* Si2GeSn (I212121), neutral Si-on-Ge antisite, 32-atom cell, from the pure elements: HSE06 (remark: doubtful: it includes the strain energy of another functional's geometry) E_form 0.10 eV